Crystal, Case, Method, Remark, Result
polar orthorhombic (Pca21) HfO2 with Si on 6.25% of the cation sites, "(001) film at +1% biaxial strain, one quasi-random Hf30Si2O64 cell, uniform polarization reversal with oxygen crossing the cation planes, through Pbcm", HSE06 on r2SCAN+rVV10 geometries, the polar phase is strongly distorted, calculated VBM–CBM gap (at the transition state) 5.63 eV
180° domain wall on the (11-20) plane in wurtzite AlN, "the armchair inversion boundary, at -3% biaxial strain across the polar axis", HSE06 on r2SCAN+rVV10 geometries, not checked against measurements; small changes of the gap are unreliable, "calculated VBM–CBM gap (of a single domain, on the supercell's k-mesh) 6.07 eV; calculated VBM–CBM gap (with the walls, on the supercell's k-mesh) 6.10 eV; ΔE_VBM relative to a single domain -0.03 eV; conduction band edge relative to a single domain's 0.00 eV"
"GaN (wurtzite), Ca content 12.5% and Hf content 12.5% of cation sites", "stress-free, one quasi-random Ga36Ca6Hf6N48 cell", DFT-LDA, the same calculation in HSE06 missed its lab check, calculated VBM–CBM gap (counting any defect levels) 1.35 eV
polar orthorhombic (Pca21) HfO2 with uncompensated vacancies on 4.69% of the O sites, "stress-free, Hf32O61 cell, uniform polarization reversal through the tetragonal structure", HSE06 on r2SCAN+rVV10 geometries, -, calculated VBM–CBM gap (at the transition state) 1.96 eV